At the DFT-PBE level, orthorhombic Bi2TiFeO6 (#38) ((001) biaxial strain, ε = -3%) shows a volume of 15.4 Å³/atom.
According to DFT-r2SCAN, trigonal In2Ga3AlSb6 (#156) ((0001) biaxial strain, ε = +0.5%) has a lattice constant a of 4.449 Å, a density of 5.294 g/cm³, a mean distance to the nearest neighbour of 2.697 Å, a shortest distance from Al to its first shell of neighbours of 2.676 Å and a longest distance from Al to its first shell of neighbours of 2.706 Å.
At the DFT-r2SCAN level, SrPbTi2O6 (Imm2) (+3% uniaxial strain along [001]) shows a volume of 12.5 Å³/atom.
According to DFT-PBEsol, rhombohedral CdZn3S3Se (#160) has a volume of 21.3 Å³/atom.
According to HSE06@PBE, tetragonal BAlP2 (#115) has a computed band gap of 1.33 eV.
At the rSCAN level, Ti2TaVO8 (Pmm2) shows a density of states within about 0.4 eV of the Fermi level of 0.204 states/eV per atom, a spin polarisation near the Fermi level of 69.92 % and a largest spin moment on one atom of 1.454 μB.
According to DFT-PBEsol, a free-standing 2D crystal of ordered GaSe0.75S0.25 has a computed smallest direct gap of 2.023 eV.
At the PET-OMat-S (machine-learned potential) level, YSc4N5 (I4/mmm) shows an elastic constant C44 of 146.9 GPa, a Poisson's ratio (Hill average) of 0.193, a longitudinal speed of sound in a polycrystal of 8.954 km/s, a transverse speed of sound in a polycrystal of 5.524 km/s and an elastic Debye temperature of 787.3 K.
According to DFT-PBEsol, orthorhombic Ca2ZrTiO6 (#38) has a volume of 12.9 Å³/atom.
According to r²SCAN+rVV10, Si3Ge3N8 (P-6) (remark: doubtful) has a hole mass (harmonic mean over directions) of 4.411 m_e.
According to DFT-PBEsol, Hf4N3 (I4/mmm) has a volume of 13.0 Å³/atom.
According to PET-OMat-S (machine-learned potential), tetragonal Fe2CoNi (#123) (remark: doubtful: it relaxed to a cell whose proportions differ from the given one's by over 8%) has a volume of 11.4 Å³/atom.